{"compound": "IrCu2Al9", "space_group": "P4/mmm", "system": "Si substituting for Al (site 4 of 4), 1 in 36", "method": "HSE", "near-Fermi-level density of states (DOS, window half-width ≈ 0.4 eV) [states/eV per atom]": 0.278}
{"compound": "1T-HfTe2", "space_group": "P-3m1", "system": "Sn substituting for Te, 1 in 18", "method": "r2SCAN+rVV10", "near-Fermi-level density of states (DOS, window half-width ≈ 0.4 eV) [states/eV per atom]": 0.306}